Calculated properties

crystal; case; functional; remark; result
polar orthorhombic (Pca21) Hf0.5Zr0.5O2 with Sr on 6.25% of the cation sites and Ta on 12.5% of the cation sites; stress-free, one quasi-random Hf13Zr13Ta4Sr2O64 cell, lowest unconstrained path found for polarization reversal in 32 formula units; LDA; not checked against measurements; energy barrier for polarization reversal 29.0 meV per formula unit
polar Pca2₁ Hf0.5Zr0.5O2 containing Sr on 3.12% of cation sites together with compensating O-site vacancies on 1.56% of O sites; (111) film at +2% biaxial strain, one quasi-random Zr16Hf15SrO63 cell, uniform polarization reversal with oxygen crossing the cation planes, through Pbcm; r2SCAN+rVV10; not checked against measurements; "energy barrier for polarization reversal 155.2 meV per formula unit; ΔE(reversed − initial), same dopant site occupancy 0.3 meV per formula unit; half the switched polarization along c 68.9 μC cm⁻²; spontaneous polarization in the film thickness direction 39.2 μC cm⁻²"